compound & space group & functional & computed gap between filled and empty bands at the mesh's k-points, which can be wider than the band gap (0 if under 0.1 eV) [eV] \\
\hline
Al$_{8}$Fe$_{4}$Zr & I4/mmm & PBE & 0.00 \\
MgO$_{8}$ScV$_{3}$ & Cc & r2SCAN & 0.43 \\
Cu$_{4}$O$_{7}$V$_{2}$ & C222$_{1}$ & r2SCAN & 0.81 \\
Ge3CoP3 & P21 & PBE & 0.93 \\